Simulation summary

At the rev-vdW-DF2 level, F2 adsorbed on Mo(110), with half a layer of O in threefold hollows (2×1) (coverage 0.89 per nm², reacted: split into 2 × F (on Mo), 1 F-F bond opened) shows a shortest bond from adsorbate F to surface Mo of 2.11 Å.